Simulation summary

Crystal & Space group & Functional & Optical absorption per unit volume of a small spherical particle in water between 400 and 700 nm [μm²/μm³] & Optical absorption per unit volume of a small spherical particle in water between 700 and 1350 nm [μm²/μm³] \\
\hline
Ti$_{3}$Mn$_{2}$In & P4/mmm & DFT (r2SCAN) & 7.9 & 2.8 \\
VWIr$_{3}$ & P$\bar{1}$ & DFT (r2SCAN) & 8.0 & 3.1 \\
CaIrPdSn$_{2}$ & P4/nmm & DFT (r2SCAN) & 30 & 5.1 \\
Sr$_{2}$Ca$_{3}$Rh$_{2}$ & C2/m & DFT (r2SCAN) & 24 & 7.6 \\